We ran DFT (PBEsol) on Mn3B4 (space group Immm) and found that its net magnetic moment μ is 0.65 Bohr magnetons per atom.

When rhombohedral UCdO₄ ((0001)-plane biaxial strain: +4.5%, cell clamped out of plane) is calculated with mBEEF, the hole effective mass (harmonic mean over directions) is 2.206 m0, the E(ε) − E(0) is 47.57 meV/atom and the mean in-plane stress σ∥ (positive = tensile) is 12.02 GPa.

When Cu₂ZnGeS₂Te₂ (space group C2) (+1.2% equibiaxial strain in (001)) is calculated with HSE06 hybrid DFT, the volume is 23.1 Å^3/atom.

When Sn3Pt2Se10 (space group P-3m1) (-1% biaxial strain in the (0001) plane) is calculated with rev-vdW-DF2, the DOS near EF (about ±0.4 eV) is 0.171 states/eV per atom, the E(ε) − E(0) is 1.993 meV/atom and the mean in-plane stress σ∥ (positive = tensile) is -1.326 GPa.

When TiNiGe (space group P6̄2m) (-1.6% equibiaxial strain in (101̄0)) is calculated with DFT (PBEsol), the volume is 13.3 Å^3/atom.

When Hf3Sb4 (space group I4/mmm) is calculated with HSE06 hybrid DFT, the theoretical energy band gap is 0.00 eV.

When Sr₃N₂ (space group C2/m) (-1.5% uniaxial deformation along [100]) is calculated with DFT (PBEsol), the theoretical energy band gap is 0.78 eV.

When In3GaPAs3 (space group Cm) (+1% biaxial strain in the (001) plane) is calculated with SevenNet-0 (machine-learned potential), the E(ε) − E(0) is 1.302 meV/atom and the mean in-plane stress σ∥ (positive = tensile) is 0.754 GPa.